Calculated properties

tetragonal Ta₂NbMo₅ (No. 139), Sc(Nb), substituted fraction x = 1/4
functional: r²SCAN
lattice parameter a: 4.531 angstrom
lattice parameter c: 12.80 angstrom
average of the 8 shortest interatomic distances from the doping site: 2.789 angstrom
volumetric strain based on volume per atom: 0.248 %

monoclinic ZnTiSiO₅ (No. 9), Al(Zn), substituted fraction x = 1/4
functional: HSE
lattice parameter a: 7.092 angstrom
unit cell dimension b: 8.070 angstrom
lattice parameter c: 7.195 angstrom
average of the 4 shortest interatomic distances from the doping site: 1.788 angstrom
volumetric strain based on volume per atom: -0.777 %

monoclinic Sn₂Ge₃STe₄ (No. 8)
functional: r²SCAN
lattice parameter a: 7.735 angstrom
unit cell dimension b: 20.83 angstrom
lattice parameter c: 4.569 angstrom

monoclinic LaAg₄In₈ (No. 12), Pt(Ag) (site 2 of 2), x_Pt = 12.5%
functional: GGA-PBEsol
lattice parameter a: 11.40 angstrom
unit cell dimension b: 9.835 angstrom
lattice parameter c: 5.830 angstrom
average of the 10 shortest interatomic distances from the doping site: 2.906 angstrom
volumetric strain based on volume per atom: -1.371 %

tetragonal BaAgTeF (No. 129), Li(Ag), substituted fraction x = 1/8
functional: r²SCAN
lattice parameter a: 4.542 angstrom
lattice parameter c: 9.712 angstrom
average of the 8 shortest interatomic distances from the doping site: 3.045 angstrom
volumetric strain based on volume per atom: -0.101 %

CaPd2SiP (I4mm)
functional: r²SCAN
lattice parameter a: 4.136 angstrom
lattice parameter c: 9.893 angstrom

hexagonal Ca₂AuZn₂As₃ (No. 194), Sb(As) (3-fold site), substituted fraction x = 1/18
functional: r²SCAN
lattice parameter a: 4.314 angstrom
lattice parameter c: 21.88 angstrom
average of the 3 shortest interatomic distances from the doping site: 2.592 angstrom
volumetric strain based on volume per atom: 1.132 %

monoclinic MgRuGa₂ (No. 14)
functional: r²SCAN
lattice parameter a: 5.267 angstrom
unit cell dimension b: 7.414 angstrom
lattice parameter c: 8.313 angstrom
crystal density: 6.691 g/cc
average nearest-neighbor distance: 2.559 angstrom
β angle of the conventional unit cell: 125.9 deg

monoclinic silver metaborate (AgBO₂) (No. 15)
functional: HSE06+D3
lattice parameter a: 6.190 angstrom
unit cell dimension b: 8.387 angstrom
lattice parameter c: 4.028 angstrom
crystal density: 5.095 g/cc
average nearest-neighbor distance: 1.646 angstrom
β angle of the conventional unit cell: 110.0 deg

orthorhombic beryllium silicon nitride, S(N) (site 2 of 2), substituted fraction x = 1/32
functional: HSE
lattice parameter a: 4.987 angstrom
unit cell dimension b: 5.760 angstrom
lattice parameter c: 4.703 angstrom
average of the 4 shortest interatomic distances from the doping site: 2.084 angstrom
volumetric strain based on volume per atom: 1.973 %

hexagonal EuAuAs (No. 194), Si(As), substituted fraction x = 1/8
functional: GGA-PBEsol
lattice parameter a: 4.407 angstrom
lattice parameter c: 8.004 angstrom
average of the 3 shortest interatomic distances from the doping site: 2.420 angstrom
volumetric strain based on volume per atom: -0.375 %

tetragonal CaLa₂Pt₂ (No. 127)
functional: r²SCAN
lattice parameter a: 8.040 angstrom
lattice parameter c: 4.107 angstrom
crystal density: 8.857 g/cc
average nearest-neighbor distance: 3.081 angstrom
shortest interatomic contact: 3.074 angstrom

monoclinic Zr₈N₂O₃ (No. 12), Hf(Zr) (next to 1 N and 3 O), substituted fraction x = 1/16
functional: r²SCAN
lattice parameter a: 10.50 angstrom
unit cell dimension b: 6.486 angstrom
lattice parameter c: 5.656 angstrom
average of the 4 shortest interatomic distances from the doping site: 2.272 angstrom
volumetric strain based on volume per atom: -0.224 %

Hf4FePt (P4/mcc)
functional: r²SCAN
lattice parameter a: 6.372 angstrom
lattice parameter c: 5.611 angstrom

tetragonal W₂FeB₂ (No. 127)
functional: r²SCAN
lattice parameter a: 5.757 angstrom
lattice parameter c: 3.153 angstrom
lab value: a = 5.69, c = 3.162 Å (ordered U3Si2 type, high-temperature form, X-ray powder diffraction)

GeSi4C2 (Cm)
functional: r²SCAN
lattice parameter a: 5.857 angstrom
unit cell dimension b: 3.382 angstrom
lattice parameter c: 20.41 angstrom

hexagonal Ag₃In (No. 194)
functional: r²SCAN
lattice parameter a: 5.934 angstrom
lattice parameter c: 4.809 angstrom
crystal density: 9.927 g/cc
average nearest-neighbor distance: 2.941 angstrom
shortest interatomic contact: 2.933 angstrom

orthorhombic Co₅NiCu₂ (No. 25), Mn(Co) (next to 8 Co and 4 Cu), substituted fraction x = 1/20
functional: GGA-PBEsol
lattice parameter a: 2.475 angstrom
unit cell dimension b: 8.100 angstrom
lattice parameter c: 4.260 angstrom
average of the 12 shortest interatomic distances from the doping site: 2.478 angstrom
volumetric strain based on volume per atom: 0.564 %

monoclinic VMo₃B₄ (No. 6)
functional: GGA-PBEsol
lattice parameter a: 4.453 angstrom
unit cell dimension b: 3.040 angstrom
lattice parameter c: 5.841 angstrom
crystal density: 8.023 g/cc
average nearest-neighbor distance: 2.048 angstrom
average distance d_avg from V to the 7 nearest atoms: 2.295 angstrom

rhombohedral Zr₄P₃S (No. 166), Hf(Zr) (next to 6 P), substituted fraction x = 1/16
functional: r²SCAN
remark: doubtful: the cells may differ in a second way, such as a distortion that only some of them made, so their differences needn't come from the stated change
lattice parameter a: 3.732 angstrom
lattice parameter c: 36.84 angstrom
volumetric strain based on volume per atom: -0.188 %

tetragonal zirconium monosulfide (ZrS) (No. 129), Au(Zr), substituted fraction x = 1/16
functional: r²SCAN
lattice parameter a: 3.593 angstrom
lattice parameter c: 5.664 angstrom
average of the 6 shortest interatomic distances from the doping site: 2.848 angstrom
volumetric strain based on volume per atom: 1.609 %

cubic SrLa₂O₄ (No. 227), Sc(La), substituted fraction x = 1/8
functional: r²SCAN
lattice parameter a: 10.19 angstrom
average of the 6 shortest interatomic distances from the doping site: 2.198 angstrom
volumetric strain based on volume per atom: -3.925 %

rhombohedral WV₃SeTe₇ (No. 160)
functional: r2SCAN+rVV10
lattice parameter a: 3.564 angstrom
lattice parameter c: 82.58 angstrom

tetragonal Zr₂Rh₂Au (No. 127)
functional: r²SCAN
lattice parameter a: 7.401 angstrom
lattice parameter c: 3.273 angstrom

orthorhombic GaAl₃P₂As₂ (No. 35), Sn(Ga), substituted fraction x = 1/4
functional: r²SCAN
lattice parameter a: 7.896 angstrom
unit cell dimension b: 7.939 angstrom
lattice parameter c: 5.602 angstrom
average of the 4 shortest interatomic distances from the doping site: 2.596 angstrom
volumetric strain based on volume per atom: 1.453 %

rhombohedral palladium (Pd) (No. 166)
functional: r²SCAN
lattice parameter a: 2.749 angstrom
lattice parameter c: 20.56 angstrom
crystal density: 11.81 g/cc
average nearest-neighbor distance: 2.749 angstrom
shortest interatomic contact: 2.749 angstrom
lab value: Pd (cubic, Fm-3m): density 12.02 g/cm³ (293 K)

rhombohedral Na₃AsSe₃ (No. 161)
functional: r²SCAN
lattice parameter a: 11.88 angstrom
lattice parameter c: 8.599 angstrom

K2CaSnO4 (P2/m), S substituting for O (next to 1 Ca and 2 Sn), 1 in 16
functional: r²SCAN
lattice parameter a: 5.909 angstrom
unit cell dimension b: 3.381 angstrom
lattice parameter c: 6.561 angstrom
average of the 3 shortest interatomic distances from the doping site: 2.586 angstrom
volumetric strain based on volume per atom: 4.472 %

tetragonal Cs₂TaClBr₅ (No. 107), Nb(Ta), substituted fraction x = 1/4
functional: r²SCAN
lattice parameter a: 7.651 angstrom
lattice parameter c: 10.75 angstrom
average of the 6 shortest interatomic distances from the doping site: 2.576 angstrom
volumetric strain based on volume per atom: 0.188 %

Sc8CN3 (R-3m)
functional: r²SCAN
lattice parameter a: 6.504 angstrom
lattice parameter c: 16.14 angstrom

Bi5S8 (F-43m), Se substituting for S (3-fold site), 1 in 16
functional: r²SCAN
lattice parameter a: 11.65 angstrom
average of the 3 shortest interatomic distances from the doping site: 2.844 angstrom
volumetric strain based on volume per atom: 0.181 %

half-Heusler ZrPdGe
functional: r²SCAN
lattice parameter a: 6.133 angstrom